Crystal  Symmetry  System  Functional  Remark  E_f [eV]
ordered Ba0.5Sr0.5Si2  I-4m2  neutral Si vacancy (site 1 of 2), 30-atom simulation cell, with respect to the elemental phases  DFT-PBEsol  -  0.8
Zn4SSeTe2  P-42m  neutral Se vacancy, 32-atom simulation cell, with respect to the elemental phases  DFT (r2SCAN)  -  3.6
PbSi5C6  P3m1  neutral interstitial Cu atom, 36-atom simulation cell, with respect to the elemental phases  MACE-MPA-0 (machine-learned potential)  -  3.2
GeSi5N8  Pm  neutral N vacancy (site 1 of 8), 28-atom cell, from the pure elements  SevenNet-0 (machine-learned potential)  -  5.3
BiTeI  P3m1  neutral Bi vacancy, 27-atom simulation cell, with respect to the elemental phases  r²SCAN+D3(BJ)  -  3.4
BiSb3Se4Te2  -  neutral Se vacancy (site 2 of 4) in a sheet, 20-atom simulation cell, with respect to the elemental phases  PET-MAD-S 1.6 (machine-learned potential)  -  1.4
ordered Si0.75Ge0.25O2  C2  neutral interstitial Li atom, 24-atom simulation cell, with respect to the elemental phases  RPBE  doubtful: it includes the strain energy of another functional's geometry  -0.3
layered hexagonal AlN  -  neutral interstitial H atom, 48-atom host supercell, N-rich regime  DFT-PBEsol  -  2.9
Al4N3P  P3m1  neutral Al vacancy (site 4 of 4), 32-atom simulation cell, with respect to the elemental phases  DFT-PBEsol  -  3.7
HfWN  P31m  neutral N vacancy (site 1 of 2), 27-atom simulation cell, with respect to the elemental phases  SevenNet-0 (machine-learned potential)  -  2.2
MgZnAl4O8  F-43m  neutral Al vacancy, 28-atom simulation cell, with respect to the elemental phases  SevenNet-l3i5 (machine-learned potential)  -  11.3
GaAl5P3As3  P3m1  neutral antisite As on the P sublattice (site 3 of 3), 48-atom simulation cell, with respect to the elemental phases  PET-MAD-S 1.6 (machine-learned potential)  -  0.2
GeS2  P42/nmc  neutral O interstitial, 24-atom cell, S-rich  PBE+D3(BJ)  -  -0.3
YCo2Ge2  I4/mmm  neutral antisite Co on the Ge sublattice, 25-atom simulation cell, with respect to the elemental phases  DFT-PBEsol  -  1.9
Ga3Al4P7  R3m  neutral antisite Ga on the Al sublattice (site 2 of 4), 42-atom simulation cell, with respect to the elemental phases  DFT (LDA)  doubtful: it includes the strain energy of another functional's geometry  0.4
ordered MoS0.25Se1.75  Pm  neutral antisite S on the Se sublattice (site 4 of 7), 24-atom simulation cell, with respect to the elemental phases  rev-vdW-DF2  -  -0.5
W  Im-3m  neutral interstitial N atom, 32-atom simulation cell, with respect to the elemental phases  PET-OMAD-S (machine-learned potential)  -  0.8
TiTaC2  R-3m  neutral Ti vacancy, 32-atom simulation cell, with respect to the elemental phases  PET-OMat-S (machine-learned potential)  -  6.8
W2C  P-31m  neutral W vacancy, 27-atom cell, W-rich  DFT-PBEsol  -  2.0
BaPbTi2O6  I4mm  neutral Li interstitial, 30-atom cell, from the pure elements  rev-vdW-DF2  doubtful: it includes the strain energy of another functional's geometry  0.1
Sn4Ge5Si5  P1  neutral antisite Sn on the Ge sublattice (site 3 of 5), 28-atom simulation cell, with respect to the elemental phases  DFT-PBE  doubtful: it includes the strain energy of another functional's geometry  0.3
ordered Ge1.5Si1.5N4  Pm  neutral Si vacancy (site 2 of 3), 42-atom simulation cell, with respect to the elemental phases  WC  doubtful: it includes the strain energy of another functional's geometry  11.2
ferroelectric orthorhombic ZrO2  -  neutral O vacancy (3-fold site), 24-atom host supercell, O-rich regime  DFT (r2SCAN)  doubtful: it includes the strain energy of another functional's geometry  6.5
ScAlN2  P4/mmm  neutral N vacancy (next to 4 Al and 2 Sc), 32-atom cell, from the pure elements  DFT (r2SCAN)  -  3.7